DFT results

Task: estimate the GGA-PBEsol result for In substituting for Ge in post-perovskite MgGeO3 (Cmcm) (16.7% In).
Answer: total magnetization of the cell 1 Bohr magnetons and max. atomic spin moment m_s 0.153 Bohr magnetons

Q: What does r²SCAN give for Ga substituting for Mg (site 2 of 2) in Mg3V2O8 (Cmce) (1 in 6)?
A: The total magnetization of the cell is 1 Bohr magnetons and the max. atomic spin moment m_s is 0.364 Bohr magnetons.